YPdSi3 in I4mm
functional: r2SCAN meta-GGA
avg. Bader vol. (Y): 15.5 Å3
avg. Bader vol. (Pd): 21.3 Å3
avg. Bader vol. (Si): 16.5 Å3

C12H12N4O7 in P2_1
functional: r²SCAN with spin–orbit coupling
spin splitting of the valence band: 0.00 meV
conduction-electron spin splitting: 0.00 meV

hafnium monosilicide (HfSi) in Cmcm
functional: r2SCAN meta-GGA
K0: 161 GPa

PdFeNb2 in P4/mmm
functional: r2SCAN meta-GGA
per-atom electron population of the occupied Nb(4d) states: 4.3
centroid of the occupied Nb 4d PDOS (EF = 0): -2.39 eV
per-atom electron population of the occupied Fe(3d) states: 6.7
centroid of the occupied Fe 3d PDOS (EF = 0): -2.25 eV
per-atom electron population of the occupied Pd(4d) states: 9.2
centroid of the occupied Pd 4d PDOS (EF = 0): -3.59 eV